Simulation summary

hydroxylated m-HfO2(-111) slab with 2.3 singly coordinated and 2.3 bridge-bonded OH groups per nm² of surface, surface O atom (bonded to 2 H and Hf; donating an H bond to O; 0.4 Å above the adsorbate-free surface's top heavy atom) beside reacted CF3COOH (split into C2F3O2 (on Hf) and H (on O)), coverage 0.76 per nm² by r²SCAN+rVV10 (remark: other products may be lower) -> length of the shortest oxygen–hydrogen bond 0.97 Å, longest O–H bond length 1.01 Å, bond length d(O-Hf) 2.27 Å, d(H···O) of the donated H-bond 1.65 Å
Rh [Fm-3m], O_i at the 1/2⟨110⟩ 60° dislocation, Burgers vector 1/2⟨110⟩, line along ⟨110⟩, glide plane (111), one defect per 8.0 Å of line by r²SCAN on PBEsol geometries (remark: this method missed its lab check in other metals) -> binding energy to the dislocation (positive = attractive) 1.34 eV
a (110) superlattice of rutile TiO2 and HfO2, 1 and 1 cation planes in turn, stress-free, space group Pm by DFT-PBEsol (remark: not checked against measurements) -> lowest zone-center optical phonon frequency of the 24-atom cell without LO-TO splitting 20 cm⁻¹, highest zone-centre optical phonon frequency in the 24-atom cell without LO-TO splitting 825 cm⁻¹
diamond cubic Si [Fd-3m], interstitial C next to interstitial C, charge -1, spin 1/2, about Cs symmetry, nucleus: Si with 4 Si at 2.32 to 2.36 Å, 3.43 Å from the atom with the most spin, mean of 2 alike by DFT-HSE06 (remark: the isotropic part lacks core polarization) -> Si-29 contact hyperfine constant -29.6 MHz, anisotropic part b of the silicon-29 hyperfine interaction (where A∥ = a + 2b) -3.92 MHz
the gas-phase silylation CoCl2 + SiH4 → Co(SiH3)Cl + HCl by r²SCAN-D4//ωB97X-D3(BJ) (remark: not checked against measurements; the saddle lies below the separated products) -> transition-state enthalpy relative to the free reactants at 298 K for the quartet pathway 101.9 kJ/mol
C11b MoSi2(110) / CsCl-type IrAl(110) junction, listed from the bottom up, matched at 8:11 surface cells, strained by up to 2%, each crystal's close-packed rows turned from the last one's by 13° by DFT-r2SCAN (remark: an idealized interface) -> interlayer spacing (between the lower MoSi2 and the upper IrAl) 2.34 Å, distance of closest approach between Si atoms of MoSi2 and Al atoms of the IrAl on top of it 2.55 Å, distance of closest approach between Si atoms of MoSi2 and Ir atoms of the IrAl on top of it 2.40 Å, distance of closest approach between Mo atoms of MoSi2 and Al atoms of the IrAl on top of it 2.53 Å, distance of closest approach between Mo atoms of MoSi2 and Ir atoms of the IrAl on top of it 2.50 Å
D022 Al3Hf(112) with one adsorbed H atom per cell, 116 Å² surface cell by PBEsol + SOC + Boltzmann transport (remark: the same calculation in r2SCAN missed its lab check on pure metals) -> drift-momentum loss fraction 1 − p on electron scattering (specular = 0) 0.811, resistivity increase due to surface scattering times film thickness, per surface, for thick films, averaged over the direction of current flow 21.68 μΩ cm nm, dρ/d(1/t) per surface in the thick-film limit, J ∥ [11-1] 24.93 μΩ cm nm, dρ/d(1/t) per surface in the thick-film limit, J ∥ [1-10] 18.44 μΩ cm nm, diffuse scattering cross section per defect 10.7 Å², Δ(ρd) at 1 defect/nm², relative to the clean surface 2.87 μΩ cm nm
the reaction CH3NCH* → CH3NC* + H* on Al/Ir-terminated IrAl(110) by r²SCAN+rVV10//rev-vdW-DF2 (remark: the same calculation in rev-vdW-DF2 missed its lab check) -> activation energy from the adsorbed reactant 1.08 eV